First-principles data

Bi2Te3, sheet, two layers, parallel, Te over Bi
functional: PBE+D3(BJ)
E_vac − E_CBM: 4.32 eV